Calculated properties

orthorhombic Nb₃Co₂NiSi₃ (Pnma, No. 62)
functional: DFT-r2SCAN
compression modulus: 226 GPa

Ir2Si3 (P63/mmc)
functional: DFT-r2SCAN
compression modulus: 210 GPa

hexagonal V₁₂N₁₃ (P-6m2, No. 187)
functional: DFT-r2SCAN
compression modulus: 348 GPa

triclinic GdGa₁₈B₅N₂₄ (P1, No. 1)
functional: DFT-r2SCAN
compression modulus: 196 GPa

monoclinic lutetium hafnate (C2/m, No. 12)
functional: DFT-r2SCAN
compression modulus: 119 GPa

hexagonal Y₃Ni₂Si₂I (P6₃/mmc, No. 194)
functional: DFT-r2SCAN
compression modulus: 70 GPa

Aurivillius-phase SrBi2Ta2O9 (Cmc21)
functional: DFT-r2SCAN
compression modulus: 87 GPa

monoclinic KCa₂Mo₂O₈(OH)·H₂O (Cm, No. 8)
functional: DFT-r2SCAN
compression modulus: 43 GPa

tetragonal Cu₂MgSiTe₄ (I-42m, No. 121)
functional: r²SCAN+rVV10
compression modulus: 55 GPa

Tl2YSb4O12Cl (R-3)
functional: r²SCAN+rVV10
compression modulus: 49 GPa

orthorhombic KB₃CN₂ (Amm2, No. 38)
functional: DFT-r2SCAN
compression modulus: 102 GPa

trigonal NaSrZnSiC₆ (P-3m1, No. 164)
functional: DFT-r2SCAN
compression modulus: 90 GPa

hexagonal CuGa (P-6m2, No. 187)
functional: DFT-PBEsol
compression modulus: 116 GPa

monoclinic CuNbMo₂Se₆ (Pm, No. 6)
functional: r²SCAN+rVV10
compression modulus: 72 GPa

triclinic AlMoSb₁₁As₁₁Te₃₆ (P1, No. 1)
functional: r²SCAN+rVV10
compression modulus: 24 GPa

orthorhombic CaPd₉Hg₂ (Fmmm, No. 69)
functional: DFT-r2SCAN
compression modulus: 138 GPa